According to GGA-PBEsol, Sr₂Ca₂SiGeO₈ [#5] has an energy of formation of -2.85 eV per atom.
According to optB88-vdW, ZrIrCuIn [#216] has a volume of 17.3 Å³ per atom.